Calculations on an O atom (in C5O5W; bonded to C; 3.6 Å above the adsorbate-free surface's top heavy atom; one of 4 alike) of the adsorbed product of the step W(CO)6 → W(CO)5* + CO on α-cristobalite SiO<sub>2</sub> (101) with silanol number α<sub>OH</sub> = 4.9 nm⁻² (single silanols) (adsorbate coverage of 0.61 per nm²) with HSE06 ΔSCF on r2SCAN+rVV10 geometries (remark: its lab check passed, but had no case like this; the product may have lower forms) yield a core-level O 1s binding energy (from the vacuum level of the adsorbate-free surface, calibrated to one measured line) of 538.80 eV and a core-level O 1s binding-energy shift (relative to the substrate's own line) of 0.85 eV.
Calculations on an O atom (in C6H14AlO2; bonded to C and Al; accepting an H bond from O; one of 2 alike) of the adsorbed product of the step O-H* + Al(OiPr)3 → O-Al(OiPr)2* + iPrOH on hydroxylated α-Al2O3(0001), with 15.3 bridging OH per nm² (coverage 0.73 per nm²) with r2SCAN ΔSCF on r2SCAN+rVV10 geometries (remark: its lab check passed, but had no case like this; the product may have lower forms) yield a core-level O 1s binding energy (from the vacuum level of the adsorbate-free surface, calibrated to one measured line) of 534.77 eV, a core-level O 1s binding-energy shift (relative to the substrate's own line) of 0.53 eV, an initial-state part of the O 1s shift (relative to the substrate's own line) of 0.16 eV and a final-state (screening) part of the O 1s shift (relative to the substrate's own line) of 0.37 eV.
With PBEsol ΔSCF on r2SCAN+rVV10 geometries, we obtain for a surface O atom (bonded to H and Zn, and to Sn of the adsorbate; donating an H bond to O; 0.6 Å above the adsorbate-free surface's top heavy atom) beside the adsorbed product of the step O-H* + SnBr4 → O-SnBr3* + HBr on hydroxylated wurtzite ZnO(0001) (5.6 bridging OH/nm²) (adsorbate coverage of 0.92 per nm²) (remark: its lab check passed, but had no case like this; the slab has an unscreened polarization field; the slab's own field lowers the top's lines by roughly 0.2 eV against the substrate's; the product may have lower forms) a core-level O 1s binding energy (from the vacuum level of the adsorbate-free surface, calibrated to one measured line) of 534.60 eV and a core-level O 1s binding-energy shift (relative to the substrate's own line) of 1.08 eV.
With PBEsol ΔSCF on r2SCAN+rVV10 geometries, we obtain for a surface O atom (bonded to H and Zr, and to Zr of the adsorbate; 0.4 Å above the adsorbate-free surface's top heavy atom) beside intact adsorbed ZrCp(NMe2)3 on hydroxylated (-111) surface of monoclinic ZrO<sub>2</sub> with 4.5 bridging OH groups per nm² (adsorbate coverage of 0.75 per nm²) (remark: its lab check passed, but had no case like this; partly dissociated, with a bond stretched by over 18%; a bond of the surface opens) a core-level O 1s binding energy (from the vacuum level of the adsorbate-free surface, calibrated to one measured line) of 535.94 eV and a core-level O 1s binding-energy shift (relative to the substrate's own line) of 1.11 eV.
With r2SCAN ΔSCF on r2SCAN+rVV10 geometries, we obtain for an O atom (bonded to C, and to Hf of the surface; accepting an H bond from O) of intact adsorbed hexafluoroacetylacetone (enol) on aminated m-HfO<sub>2</sub>(001) surface with bridging NH<sub>2</sub> and bridging OH coverages of 3.8 and 3.8 nm⁻², respectively (adsorbate coverage of 0.95 per nm²) (remark: its lab check passed, but had no case like this; the surface is metastable, as it has a lower form; at best metastable, as a reacted form is lower; a bond of the surface opens) a core-level O 1s binding energy (from the vacuum level of the adsorbate-free surface, calibrated to one measured line) of 535.41 eV, a core-level O 1s binding-energy shift (relative to the substrate's own line) of 0.70 eV, an initial-state part of the O 1s shift (relative to the substrate's own line) of -0.18 eV and a final-state (screening) part of the O 1s shift (relative to the substrate's own line) of 0.88 eV.